Calculated properties

formula; space group; case; theory; remark; E_surf [J/m2]
Cd2Te3Zn; Cc; (010) face, film 20.2 angstroms in thickness; DFT (r2SCAN); -; 0.28
In4AlP3Sb2; I-4m2; (100) surface, 4.3 Å film; hybrid DFT (HSE06); -; 0.47
Br3ClPdTl2; Amm2; (010) face, film 15.2 angstroms in thickness; mBEEF; doubtful: it includes the strain energy of another functional's geometry; 0.18
CoCu6Ni; P3m1; (11-20) face, film 5.0 angstroms in thickness; DFT (PBEsol); -; 2.13
RhNi3; P63/mmc; (0001) surface, 4.1 Å film; DFT (PBEsol); -; 2.16
Ti3In; Pmmn; (100) surface, 11.8 Å film; hybrid DFT (HSE06); doubtful: it includes the strain energy of another functional's geometry; 1.85
Co2Ge2Y; P4/nmm; (100) face, film 8.0 angstroms in thickness; DFT (PBEsol); -; 1.64
HgSb2; I4_1/amd; (110) face, film 8.2 angstroms in thickness; r2SCAN+SOC; doubtful: it includes the strain energy of another functional's geometry; 0.00